Computed values

r2SCAN+SOC gives a neutral germanium vacancy (next to 3 C and 1 Si) in GeSi3C (space group #8) (supercell size: 40 atoms) a density of electronic states g(E) within roughly 0.4 eV on either side of the Fermi level of 0.161 states/eV per atom. HSE06+D3(BJ) gives a freestanding sheet of SbSe2 (space group #166) (1 ML) (remark: doubtful: it includes the strain energy of another functional's geometry) an enthalpy of formation of 0.02 eV atom⁻¹. GGA-PBEsol gives VPd3 (space group Pm-3m) an enthalpy of formation of -0.24 eV atom⁻¹. GGA-PBEsol predicts that ZrNb3Ta2Au4 (space group Amm2) has a density of electronic states g(E) within roughly 0.4 eV on either side of the Fermi level of 0.683 states/eV per atom, a modulus of rigidity (Hill average) of 68.11 GPa, a Hill-averaged Young's modulus of 182.5 GPa, a highest phonon frequency at q = 0 for the cell used in the calculation of 209.4 cm-1, a formation energy referenced to the I4/mmm phases of Nb2TaAu2 and Zr2TaAu2 of -1.752 meV/atom and a Poisson's ratio ν_H in the Hill approximation of 0.339.